DFT results

Ti-Rh-Zn compound TiRh2Zn (Fm-3m) by rev-vdW-DF2 => near-Fermi-level density of states (DOS, window half-width ≈ 0.2 eV) 0.171 states/eV per atom, mean magnitude of the group velocity on the Fermi surface 4.340 10⁵ m/s
LuHAt2 (P6_3/mmc), at a pressure of 4 GPa by r2SCAN+D3(BJ) => volume 24.5 Å³ per atom